First-principles data

According to r2SCAN+rVV10, the reaction MoF6 → MoF5* + F* at a full inhibitor layer of acetic acid (bound by AcOH → C2H3O2* + ½ H2; 7.4 per nm²), less one molecule per cell, on clean tungsten (110) surface (1.48 nm² cell) has a reacting Mo-F distance at the transition state of 2.00 Å and a reacting F-W distance at the transition state of 2.65 Å.